First-principles data

1. one F atom replacing one O atom in amorphous In-Zn oxide (In:Zn atomic ratio 1:1), mean over sites: HISS (remark: a learned potential made the glass; not checked against measurements; some sites trap no further electrons; some of its traps are shallow in r2SCAN, and may ionise in a larger cell) (+/−) level's depth below the conduction band minimum -0.87 eV
2. AlN, interstitial carbon, net spin 0 μB at charge +4 and 1 μB at charge +3: hybrid DFT (HSE06) (remark: one charge is never the lowest (negative U); the same atoms are lower as another defect; an unsure charge correction; other motions may carry the capture; such barriers missed their lab check, and real ones can be far lower) Marcus barrier height for electron trapping at the defect with charge +4 1.69 eV
3. wurtzite AlN with Ca on 8.33% of the cation sites and Ge on 8.33% of the cation sites, stress-free, one quasi-random Al40Ca4Ge4N48 cell: DFT (LDA) stiffened longitudinal acoustic velocity along c 9.89 km/s
4. aqueous conversion of [Ce(C3H2O4)(H2O)8]⁺ (tricapped trigonal prismatic, doublet, ligand bound by 1 carboxyl O) to [Ce(C3H2O4)(H2O)7]⁺ (square antiprismatic, doublet, ligand bound by 1 carboxyl O), balanced by liquid water; ligand, in any protonation state: malonate: ωB97M-V/SMD//B3LYP-D4 with no outer waters (remark: not checked against measurements) ΔG° at 25 °C 5.9 kJ/mol
5. wurtzite-type AlN with magnesium substituted on 4.17% and titanium on 4.17% of the cation sites, stress-free, one quasi-random Al44Mg2Ti2N48 cell: DFT (LDA) (remark: the same calculation in r2SCAN+rVV10 missed its lab check) ε$_{xx}$^∞ (x ⊥ c) 4.65, optical dielectric constant along the c-axis 4.92
6. dissociation of TiCl$_{4}$* into TiCl$_{3}$* and Cl* on the Si-terminated C54 TiSi$_{2}$(111) surface precovered with 17.6 Ti atoms/nm², 1.36 nm² cell: rev-vdW-DF2 (remark: this method missed its lab check on clean surfaces' barriers; it may split as it lands; the program warned about an electronic state) activation energy from the adsorbed reactant 0.19 eV
7. gas-phase ion-pair formation e⁻ + ZrCpCl3 → ZrCl3⁺ + Cp⁻ + e⁻: B2GP-PLYP-D3(BJ)//ωB97X-D3(BJ) (remark: not checked against measurements) thermochemical threshold E$_{th}$(0 K) 10.43 eV
8. a-SiO$_{2}$ slab with 4.1 surface OH per nm², WCl5 adsorbed on a full inhibitor layer of bis(dimethylamino)dimethylsilane (bound by SiMe2(NMe2)2 + H* → SiC4H12N* + C2H7N; 2.1 per nm²), 1.45 nm² cell: HSE06-D3(BJ)//r²SCAN+rVV10 (remark: not checked against measurements; one patch of a glass that a learned potential made; the slab has a lower form) adsorption energy of the intact molecule, negative when bound -1.10 eV
9. monoclinic InGaZnO$_{4}$ (P2/m), magnesium substituting for zinc next to a native oxygen interstitial, Ga and Zn ordered in rows, charge +1, spin 1/2, about Cs symmetry, nucleus: Ga with 5 O at 1.87 to 2.14 Å, 4.49 Å from the atom with the most spin, mean of 2 alike: DD-PBE0 on HSE06 geometries e²qQ/h for ⁶⁹Ga -9.83 MHz, atomic spin population (Voronoi partitioning) 0.000 electrons
10. surface reaction NH$_{3}$(ads) + O(ads) → NH$_{2}$(ads) + OH(ads) on Al/Rh-terminated RhAl(110): optB88-vdW//rev-vdW-DF2 (remark: the same calculation in rev-vdW-DF2 missed its lab check) E$_{TS}$ − E$_{IS}$, with the reactants adsorbed separately as the initial state 0.83 eV
11. a-InGaO (In:Ga = 1:5), Ga atom (bonded to 4 O; 3.07 Å from the defect) at interstitial H (charge -1; as a hydroxyl; nearest metals Ga at 2.6 Å, Ga at 2.6 Å, In at 2.8 Å, Ga at 3.1 Å and Ga at 3.1 Å): DFT (r2SCAN) (remark: such values missed their lab check; a learned potential made the glass; metals trap two of the electrons, and in HSE06 such forms are almost never as stable as charge +1) ⁷¹Ga QCC (C_Q) -5.8 MHz, electric field gradient asymmetry parameter 0.40
12. isolated neutral Ti–Re atom pair, lowest electronic state found, head-on collision, by centre-of-mass energy: scalar-relativistic MP2 (remark: not checked against measurements; lacks spin-orbit coupling, which matters here) distance of closest approach at 100 eV 1.036 angstrom